With r²SCAN, we obtain for Sr3LaAl3TaO12 [Cmmm] a plasma frequency of 1.39 eV, a rms Fermi velocity of 1.80 ×10⁵ m/s, a resistivity times mean free path of 48.0 ×10⁻¹⁶ Ω m², a lowest plasma frequency of 1.26 eV, a highest plasma frequency of 1.55 eV and a resistivity times mean free path along best axis of 37.6 ×10⁻¹⁶ Ω m².
With r²SCAN, we obtain for La2Au3Zn4In [P-4m2] a plasma frequency of 4.62 eV, a rms Fermi velocity of 5.22 ×10⁵ m/s, a resistivity times mean free path of 12.7 ×10⁻¹⁶ Ω m², a lowest plasma frequency of 3.01 eV, a highest plasma frequency of 5.24 eV and a resistivity times mean free path along best axis of 9.85 ×10⁻¹⁶ Ω m².